Computed values

With r²SCAN+rVV10, we obtain for Cl6 Mg1 Zn2 (No. 12) a mean distance from the Zn site to its 6 nearest neighbours of 2.459 Å.
With r2SCAN meta-GGA, we obtain for O8 Si1 Sn2 Zn2 (No. 12) a mean distance from the Zn site to its 6 nearest neighbours of 2.285 Å.
With r2SCAN meta-GGA, we obtain for Ca1 Se6 Zn5 (No. 12) a mean distance from the Zn site to its 6 nearest neighbours of 2.715 Å.
With HSE06 hybrid DFT, we obtain for I1 Sb1 Se2 Zn1 (No. 12) a mean distance from the Zn site to its 6 nearest neighbours of 2.748 Å.
Calculations on Pb6 S5 Se4 Te1 Zn4 (No. 6) with r2SCAN meta-GGA yield a mean distance from the Zn site to its 6 nearest neighbours of 2.933 Å.